{"compound": "(111) facet of In₂O₃ in the bixbyite structure, hydroxylated to 3.4 bridging OH per nm²", "system": "surface In atom (bonded to 5 O, and to N of the adsorbate; 1.2 Å below the adsorbate-free surface's top heavy atom) beside the adsorbed product of the step OH* + aniline → NHPh* + H2O, coverage 0.56 per nm²", "method": "r²SCAN on r²SCAN+rVV10 geometries", "remark": "the product may have lower forms", "ground-state q_Bader(In) [e]": 1.91, "net Bader charge of the core-ionized indium atom, core-hole charge included [e]": 2.33}